{"formula": "Rh5Ni4", "sg": "I4/mmm", "case": "(001) surface, 5.5 Å film", "xc": "PBEsol", "electronic DOS in a window of about ±0.2 eV centered on the Fermi energy [states/eV per atom]": 1.957, "spin polarization near the Fermi level [%]": -2.67, "largest local magnetic moment (spin contribution) [μ_B]": 0.392}